With PET-OMat-S (machine-learned potential), we obtain for Cs₂PbGeCl₆ in P4/mmm a bulk modulus B of 23 GPa.
Calculations on AgIn in C2/m ((001) biaxial strain, ε = -2.4%) with r²SCAN yield a d_max from Ag to its first coordination shell of 3.479 Å and an out-of-plane strain normal to (001) of 1.656 %.